First-principles data

Calculations on GaAl6N3As4 (space group R3m) with hybrid DFT (HSE06) (remark: doubtful: it includes the strain energy of another functional's geometry) yield an energy of formation of -0.42 eV/atom.